Compound; Symmetry; Case; Functional; Remark; Result
Ti/Ga2AsSb(001) metal-semiconductor junction; -; -; r2SCAN with HSE06 band edges; "this method failed a lab check: a barrier's change between two contacts on one III–V crystal; this method failed a lab check: a barrier's change between two nitrides or other such compounds on Si or Ge"; "electron barrier -0.00878 eV; hole barrier 0.420 eV"
Zr3TiN; C2/m, #12; -; r²SCAN; -; formation energy -0.78 eV per atom
P-4m2 Si3Ge(112) [diamond structure (110)] on Pa-3 SrN2O6(110), fit 2; -; -; r2SCAN+rVV10; -; "work of separation 0.916 J/m²; shortest distance across 1.59 Å; interface dipole 0.849 eV"
P63mc CdSe(0001)A on P-3m1 TiS2(0001); -; -; r2SCAN+rVV10 with HSE06 band edges; -; "valence offset (film less substrate) -0.734 eV; conduction offset (film less substrate) 0.109 eV"
LaAlO3(100) [Pm-3m]/Cu3NbS4(100) [P-43m] heterojunction; -; -; r2SCAN+rVV10 with HSE06 band edges; -; "valence offset (film less substrate) -1.60 eV; conduction offset (film less substrate) 0.686 eV"
1L-HfSSe/1L-PtSeS; -; -; r2SCAN+rVV10 with HSE06 band edges; this method failed a lab check: barrier for holes; hole barrier from the lower sheet into the upper -0.492 eV
AlGaN (18.75% Al)/In0.125Al0.125Ga0.75N, pseudomorphic on Al0.1875Ga0.8125N(0001); -; -; HSE06+SOC; this method failed a lab check: barrier for holes; hole barrier from the first layer into the second -0.241 eV
Mg2AsN3; Cmc21; (100) surface; r²SCAN; -; "semilocal ionisation energy 4.56 eV; semilocal electron affinity 1.30 eV"